Computed values

Crystal	Symmetry	Method	Remark	ΔE_f [eV per atom]	experiment
Al2SSe2	Cm	r2SCAN	-	-1.08	-
K4H4TeS3	P1	vdW-DF3-opt2	doubtful: it includes the strain energy of another functional's geometry	-0.66	-
ZnTe (zinc telluride)	I4/m	r2SCAN	-	-0.43	ZnTe (F-43m): formation enthalpy = -28.1 kcal/mol (298 K)
Mg3Hg3Se5Te	P3m1	PBEsol+SOC	doubtful: it includes the strain energy of another functional's geometry	-0.68	-
Sc-Pd-Ga compound ScPdGa5	P4/mmm	LDA	-	-0.53	-
Pt2PdGa	Fmmm	r2SCAN	-	-0.49	-
K2ZnPbO4 (potassium zinc lead oxide)	P2/m	HSE06	-	-1.22	-
CaMgPd2O6 (calcium magnesium palladium oxide)	Amm2	r2SCAN+D3(BJ)	-	-1.58	-